First-principles data

PBEsol run on YCo2SiAs [Fmm2] finished: net magnetic moment μ = 0.1 μ_B/atom
HSE06 run on Au7Ge (gold germanide) [Fm-3m] finished: calculated band gap = 0.0 eV
PBEsol+DMFT run on MnHfF6 (manganese hafnium fluoride) [R-3] finished: largest paramagnetic-state d-shell local moment at long times = 4.915 μ_B, largest unscreened (instantaneous) d-shell local moment = 4.923 μ_B
WC run on K2AgAuH6 (potassium silver gold hydride) [I4/mmm] (remark: doubtful: it includes the strain energy of another functional's geometry) finished: formation energy per atom = -0.1 eV/atom
HSE06 run on Nb-W-Au compound NbWAu2 [Pmmm], in the unit cell of NbWIr2 finished: electronic DOS in a window of about ±0.2 eV centered on the Fermi energy = 0.649 states/eV per atom, mean carrier speed at the Fermi energy = 4.701 10⁵ m/s
HSE06 run on Rh-Ag compound Rh5Ag [P4/mmm], P = 4 GPa finished: mean atomic volume = 14 Å³ per atom
r2SCAN run on Na2CaPbBr6 (sodium calcium lead bromide) [R3] finished: lowest zone-center optical phonon frequency (negative if imaginary) = 45.95 cm⁻¹
PBEsol run on Ca4PBiO [I4mm] finished: me* = 0.23 m0
PBEsol run on TlMnF6 (thallium manganese fluoride) [R-3] (remark: doubtful: two programs disagree under PBEsol) finished: largest local spin magnetic moment μ_spin = 2.544 μ_B
M11 run on GaAl3As3P [Pmm2] finished: calculated band gap = 6.2 eV
WC run on Tl2PtBr2Cl4 [I4/mmm] finished: me* = 0.46 m0
SevenNet-l3i5 (machine-learned potential) run on TaTiGe (tantalum titanium germanide) [I4/mmm] finished: incompressibility = 188 GPa